Computed values

[r²SCAN ΔSCF] amorphous InGaZnO4, In atom (with a share of the trapped electrons; neighbours O at 2.17, 2.19, 2.26, 2.30 and 2.31 Å; nearest metal In at 2.97 Å; 3.21 Å from the defect) at interstitial H (charge -1; as a hydroxyl; nearest metals Ga at 2.5 Å, Ga at 2.5 Å, Ga at 2.8 Å, Ga at 2.9 Å and In at 3.0 Å) (remark: not checked against measurements; a learned potential made the glass; metals trap two of the electrons, and in HSE06 such forms are almost never as stable as charge +1; includes a lasting rearrangement of the glass; without the cell's charged background, about 0.2 eV higher per unit of positive charge): core-level In 3d binding-energy shift (relative to its element's mean in the defect-free film) = -0.15 eV